| Compound | Space group | System | Theory | Remark | Result |
|---|---|---|---|---|---|
| OH-covered monoclinic HfO2(-111) (2.3 terminal OH nm⁻², 2.3 bridging OH nm⁻²) | - | band of the bend of OH bonded to two Hf (the higher in wavenumber of 2 such; 2 modes per cell) at the reacting site before the step OH* + EtSH → SEt* + H2O, cell covering 1.3 square nanometres | GGA-PBEsol | such values missed their lab check in r2SCAN+rVV10 | intensity-weighted band centre (harmonic) 1139 cm-1 |
| Si | - | complex formed by interstitial C and interstitial O (C_i–O_i), charge 0, Cs symmetry, local vibrational mode: the highest of 5 | RPBE at r2SCAN's lattice | - | harmonic mode frequency ω (64-site supercell, Brillouin zone sampled at one point) 1112 cm-1 |
| α-cristobalite SiO2(101) with 4.9 single silanols per nm² | - | band of the rock of CH3 bonded to N (the 2nd highest in wavenumber of 3 such; one mode per cell) at the reacting site after the step O-Hf(C5H5)(NMe2)2* → O-HfH(C5H5)(NMe2)* + MeN=CH2 (earlier: HfCp(NMe2)3 binds at O-H and loses NMe2 as HNMe2), 1.6 nm² cell | GGA-PBEsol | such values missed their lab check in r2SCAN+rVV10; the product may have lower forms | harmonic frequency 1097 cm-1 |
| β-Si3N4(0001) with 6.0 NH2 and 6.0 NH per nm² | - | band of the rock of CH3 bonded to C (the higher in wavenumber of 2 such; 2 modes per cell) at the reacting site after the step N-H* + Hf(MeCp)2Me(OMe) → N-Hf(MeCp)2(OMe)* + CH4, 1.5 nm² cell | rev-vdW-DF2 | such values missed their lab check in r2SCAN+rVV10; the product may have lower forms | intensity-weighted band centre (harmonic) 1011 cm-1 |
| 4H-CSi | No. 186 | interstitial H (H_i), 4H polytype, charge +1, Cs symmetry, local vibrational mode: the 2nd highest of 3, a bend or wag of H across its bond to C | PBEsol at r2SCAN's lattice | may lie within the host's longitudinal optical band | harmonic vibrational frequency 953 cm-1 |